At the r2SCAN+rVV10 level, a surface Ru atom (bonded to 9 Ru, and to C of the adsorbate; 0.1 Å above the adsorbate-free surface's top heavy atom; one of 2 alike) beside reacted RuCpEt(CO)2 (split into C8H10ORu (on Ru) and CO (on Ru)) on bare Ru(0001) surface (coverage 0.99 per nm²) (remark: other products may be lower) shows a d_min(Ru–Ru) of 2.59 Å, a max. Ru-Ru bond distance of 2.80 Å and a surface–adsorbate Ru–C bond length of 2.11 Å.